Computed values

r2SCAN meta-GGA predicts that GaPtBa (1 0 0) (P4/nmm) (11.6-Å-thick slab) has a surface energy γ of 0.7 J/m^2.

BEEF-vdW predicts that the (001) surface of AuCu3Al2 (I41/amd) (5.7 Å film) (remark: doubtful: it includes the strain energy of another functional's geometry) has a surface energy γ of 1.6 J/m^2.

DFT (PBEsol) predicts that InZr<sub>5</sub> (0 1 0) (Cmmm) (20.4-Å-thick slab) has a surface energy γ of 1.8 J/m^2.

rMS-RPBEl predicts that Al<sub>4</sub>Cu<sub>2</sub>Fe (10-11) (R-3m) (10.5-Å-thick slab) (remark: doubtful: it includes the strain energy of another functional's geometry) has a surface energy γ of 1.6 J/m^2.

BEEF-vdW predicts that Hf<sub>5</sub>CN<sub>4</sub> (1 0 0) (C2/m) (18.5-Å-thick slab) (remark: doubtful: it includes the strain energy of another functional's geometry) has a surface energy γ of 2.6 J/m^2.

r2SCAN meta-GGA gives the (110) surface of Hf5Fe4Ga (P4/mmm) (8.8 Å film) (remark: doubtful) a surface energy γ of 2.0 J/m^2.

DFT (PBEsol) gives Sn<sub>6</sub>Rh<sub>4</sub>La (0 0 1) (I-42m) (4.8-Å-thick slab) a surface energy γ of 1.2 J/m^2.

PET-MAD-S 1.6+D3(BJ) (machine-learned potential) predicts that Mg<sub>3</sub>S<sub>2</sub>Se (0 1 0) (Cc) (18.3-Å-thick slab) has a surface energy γ of 0.7 J/m^2.

r2SCAN+SOC gives the (110) surface of Pd5Au4Bi (P4/mmm) (4.7 Å film) (remark: doubtful: it includes the strain energy of another functional's geometry) a surface energy γ of 1.0 J/m^2.

HSE06 hybrid DFT gives Ga<sub>2</sub>Co<sub>3</sub>V (1 1 0) (P4/mmm) (7.6-Å-thick slab) (remark: doubtful: it includes the strain energy of another functional's geometry) a surface energy γ of 2.1 J/m^2.

DFT (PBEsol) predicts that the (11-20) surface of Ta2V2CN3 (P3m1) (7.8 Å film) has a surface energy γ of 1.7 J/m^2.

SOGGA predicts that Ir<sub>3</sub>Sc<sub>2</sub>Y (1 1 0) (P4/mmm) (9.2-Å-thick slab) (remark: doubtful: it includes the strain energy of another functional's geometry) has a surface energy γ of 2.0 J/m^2.

PET-OMat-S (machine-learned potential) gives the (010) surface of TiSi (Cmcm) (18.6 Å film) a surface energy γ of 1.7 J/m^2.

SOGGA gives Na<sub>2</sub>CsF<sub>3</sub> (0 1 0) (Immm) (11.4-Å-thick slab) (remark: doubtful: it includes the strain energy of another functional's geometry) a surface energy γ of 0.3 J/m^2.

HISS gives PtEuGe (0 0 1) (P2<sub>1</sub>3) (6.5-Å-thick slab) (remark: doubtful: it includes the strain energy of another functional's geometry) a surface energy γ of 1.2 J/m^2.

DFT (PBEsol) predicts that Al<sub>3</sub>ZnSc<sub>2</sub> (10-10) (P6<sub>3</sub>/mmc) (4.6-Å-thick slab) has a surface energy γ of 1.5 J/m^2.

HSEsol gives the (0 0 1) face of BeP<sub>2</sub> (beryllium diphosphide) (P4<sub>1</sub>2<sub>1</sub>2) (4.2-Å-thick slab) (remark: doubtful: it includes the strain energy of another functional's geometry) a surface energy γ of 0.9 J/m^2.

r2SCAN meta-GGA gives ZnCdMg<sub>2</sub>Te<sub>4</sub> (11-20) (R3m) (4.5-Å-thick slab) a surface energy γ of 0.3 J/m^2.

r2SCAN meta-GGA gives HgCu<sub>2</sub>SiSe<sub>2</sub>Te<sub>2</sub> (1 1 0) (Fmm2) (14.8-Å-thick slab) a surface energy γ of 0.4 J/m^2.

r2SCAN+SOC predicts that tetragonal gadolinium niobate (1 0 1) (4.7-Å-thick slab) (remark: doubtful: it includes the strain energy of another functional's geometry) has a surface energy γ of 1.2 J/m^2.

DFT (PBEsol) predicts that AlGa<sub>4</sub>P<sub>4</sub>As (1 0 0) (I-4m2) (5.8-Å-thick slab) has a surface energy γ of 0.9 J/m^2.

SOGGA gives the (111) surface of YbPt3 (Pm-3m) (9.3 Å film) (remark: doubtful: it includes the strain energy of another functional's geometry) a surface energy γ of 1.8 J/m^2.

r2SCAN meta-GGA predicts that the (11-20) surface of BaZrO3 (R-3c) (11.8 Å film) has a surface energy γ of 1.3 J/m^2.

r2SCAN+rVV10 gives Zn<sub>2</sub>OS (1 1 0) (I-42d) (3.5-Å-thick slab) a surface energy γ of 0.6 J/m^2.

r2SCAN+SOC gives In<sub>4</sub>AgMg<sub>5</sub> (1 1 0) (P4/mmm) (9.2-Å-thick slab) a surface energy γ of 0.7 J/m^2.

HSE06 hybrid DFT predicts that the (11-20) surface of Zr2Ni3Sn2 (R3m) (10.9 Å film) (remark: doubtful: it includes the strain energy of another functional's geometry) has a surface energy γ of 1.8 J/m^2.

vdW-DF predicts that CdPb<sub>4</sub>Te<sub>5</sub> (1 0 0) (C2/m) (7.7-Å-thick slab) (remark: doubtful: it includes the strain energy of another functional's geometry) has a surface energy γ of 0.4 J/m^2.

r2SCAN+rVV10 predicts that Zn<sub>2</sub>Mg<sub>2</sub>Sr (1 0 0) (I4/mmm) (11.0-Å-thick slab) has a surface energy γ of 0.9 J/m^2.

PET-MAD-S 1.6 (machine-learned potential) predicts that ZnHgTe<sub>2</sub> (1 0 0) (Pna2<sub>1</sub>) (7.7-Å-thick slab) has a surface energy γ of 0.2 J/m^2.

r2SCAN+rVV10 gives the (110) surface of HfTi3Pd2 (P4mm) (4.4 Å film) a surface energy γ of 2.2 J/m^2.

DFT (PBEsol) gives the (10-10) surface of Sc2Pt3Sn (P-3m1) (4.0 Å film) a surface energy γ of 1.4 J/m^2.

DFT (PBEsol) predicts that SnCuSbSe<sub>3</sub> (0 0 1) (P2<sub>1</sub>/m) (8.7-Å-thick slab) has a surface energy γ of 0.2 J/m^2.